DFT results

| compound | system | theory | remark | activation energy from the adsorbed reactant [eV] | reverse reaction barrier with respect to separately adsorbed products [eV] |
|---|---|---|---|---|---|
| the reaction CH3OH* → CH3O* + H* on Rh(111) precovered with 1.3 acac per nm² | 1.57 nm² cell, acac: acetylacetonate | rev-vdW-DF2 | this method missed its lab check on clean surfaces' barriers | 0.92 | 0.95 |